Calculated properties

1. free-standing HfO<sub>2</sub> slab (parent phase: antipolar orthorhombic Pbca, orientation: (100), cation layers: 6), orientation referred to a 10.0 Å × 5.2 Å × 5.0 Å cell, in-plane strain ε<sub>xx</sub> = ε<sub>yy</sub> = +1.5%, uncovered faces: r²SCAN+rVV10 (remark: not checked against measurements; it may have no barrier to the lower form; only metastable; the k-mesh can miss a band edge) electron affinity (EA) based on the bulk conduction band edge, averaged over the top and bottom surfaces 3.18 eV